Calculated properties

zinc blende beryllium sulfide, +2% biaxial strain parallel to (111), zero out-of-plane strain; GAM; E_strain 7.633 meV/atom; mean in-plane normal stress in the tension-positive convention 4.214 GPa
tetragonal In2Pt2CdMg (P-4m2), +2% biaxial strain parallel to (001), zero out-of-plane strain; r2SCAN meta-GGA (remark: doubtful); E_strain 10.52 meV/atom
Sr3Ca5As4 (C2), +2.25% shear strain between [010] and [001]; HISS; E_strain -0.293 meV/atom; stress in shear 0.496 GPa
palmierite-type Nb2Ba3O8 (R-3m), (10-10) plane strained biaxially by -2%; DFT-LDA; E_strain 7.018 meV/atom; mean in-plane normal stress in the tension-positive convention -3.502 GPa
tetragonal rutile tin dioxide, uniaxial ε_[110] = -4.5%, ε_⊥ = 0; PET-OMAD-S (machine-learned potential); E_strain 32.46 meV/atom; uniaxial normal stress (compression negative) -20.22 GPa
orthorhombic aluminum niobate (Pnc2), uniaxially strained by +0.8% along [100]; TM; E_strain 0.561 meV/atom; uniaxial normal stress (compression negative) 2.486 GPa
orthorhombic GaSc2YN4 (Cmmm), (001) plane strained biaxially by -0.8%; r2SCAN meta-GGA; E_strain 2.069 meV/atom; mean in-plane normal stress in the tension-positive convention -3.308 GPa
orthorhombic ordered ZnS0.4Se0.6 (Imm2), uniaxial ε_[010] = +2.4%, ε_⊥ = 0; r2SCAN meta-GGA; E_strain 4.534 meV/atom; uniaxial normal stress (compression negative) 2.771 GPa
tetragonal Ag4NaBr5 (I4/mmm), (001) plane strained biaxially by -1.6%; MACE-MPA-0 (machine-learned potential); E_strain 2.085 meV/atom; mean in-plane normal stress in the tension-positive convention -0.861 GPa
tetragonal Ga3NAs2 (I-4m2), (001) plane strained biaxially by +1%; r2SCAN meta-GGA; E_strain 1.811 meV/atom; mean in-plane normal stress in the tension-positive convention 1.554 GPa
trigonal ordered In0.5Ga0.5P (P3m1), uniaxial ε_[1-100] = -2.25%, ε_⊥ = 0; DFT (PBEsol); E_strain 5.068 meV/atom; uniaxial normal stress (compression negative) -2.978 GPa
rhombohedral InSbGeTe4 (R3m), (0001) plane strained biaxially by -1%; rVV10; E_strain 1.355 meV/atom; mean in-plane normal stress in the tension-positive convention -0.686 GPa
Ba3Zr2PbO9 (P-3m1), -0.75% biaxial strain in the (0001) plane; MACE-MPA-0 (machine-learned potential); E_strain 1.339 meV/atom; mean in-plane normal stress in the tension-positive convention -1.831 GPa
delafossite silver indium oxide (R-3m), uniaxially strained by -1% along [11-20]; MACE-MPA-0 (machine-learned potential); E_strain 0.527 meV/atom; uniaxial normal stress (compression negative) -1.092 GPa
PbCl2 (P21/m), +1.5% biaxial strain in the (100) plane, other dimensions held; r2SCAN meta-GGA; E_strain 2.225 meV/atom; mean in-plane normal stress in the tension-positive convention 0.766 GPa
rhombohedral Zn3Hg2S2Te3 (R3m), (10-10) plane strained biaxially by +0.5%; HSE06 hybrid DFT; E_strain 0.422 meV/atom; mean in-plane normal stress in the tension-positive convention 0.473 GPa
alpha-germanium telluride (R3m), shear strain of +0.75% between the [0001] and [1-100] directions; AM05; E_strain 0.170 meV/atom; stress in shear 0.286 GPa
tetragonal sodium cadmium phosphate (I-4), (100) plane strained biaxially by -1.5%; DFT-LDA; E_strain 1.498 meV/atom; mean in-plane normal stress in the tension-positive convention -1.113 GPa
orthorhombic AlInPAs (Pmm2), (001) plane strained biaxially by +1%; rSCAN; E_strain 1.502 meV/atom; mean in-plane normal stress in the tension-positive convention 1.025 GPa
tetragonal ZnRhV (P4/nmm), (001) plane strained biaxially by -2%; PET-OMAD-S (machine-learned potential); E_strain 5.417 meV/atom; mean in-plane normal stress in the tension-positive convention -3.258 GPa
cubic SnPtScLi (F-43m), (001) plane strained biaxially by +1%; DFT-LDA; E_strain 1.550 meV/atom; mean in-plane normal stress in the tension-positive convention 1.573 GPa
monoclinic Tl3La3S3TeSe2 (Cm), shear strain of +5.4% between the [100] and [010] directions; r2SCAN meta-GGA; E_strain 6.742 meV/atom; stress in shear 1.250 GPa
rhombohedral GST124 (R3m), (0001) plane strained biaxially by +2%; vdW-DF3-opt2; E_strain 5.618 meV/atom; mean in-plane normal stress in the tension-positive convention 1.379 GPa
tetragonal Al4NSb3 (I-42m), uniaxially strained by +3% along [110]; r2SCAN+SOC; E_strain 6.538 meV/atom; uniaxial normal stress (compression negative) 2.977 GPa